* CoAg (R-3m): r2SCAN total magnetic moment per atom 0.9 μB/atom
* FePd (101̄0) (R3̄m), thickness t = 6.3 Å: PBE total magnetic moment per atom 1.7 μB/atom